| Crystal | Symmetry | Case | Method | Result |
|---|---|---|---|---|
| Hf1 Se5 Te5 Zr4 | #156 | -1.5% uniaxial strain along [1-100] | r2SCAN+rVV10 | lattice parameter a 3.846 angstrom; lattice constant c 32.62 angstrom; calculated density 6.208 g/cm3; average nearest-neighbor distance 2.762 angstrom; minimum first-shell coordination distance d<sub>min</sub> of Te 2.854 angstrom; maximum first-shell bond length around tellurium 2.918 angstrom |
| Ag1 Cu1 Pt8 | #83 | - | r²SCAN | lattice parameter a 6.223 angstrom; lattice constant c 3.902 angstrom; calculated density 19.04 g/cm3; average nearest-neighbor distance 2.721 angstrom |